{"compound": "CBr4", "space_group": "C2/c", "system": "at 8 GPa", "method": "revTPSS", "electron band mass [m₀]": 1.31}
{"compound": "GaBiSeO6", "space_group": "P312, No. 149", "method": "MS2", "electron band mass [m₀]": 0.70}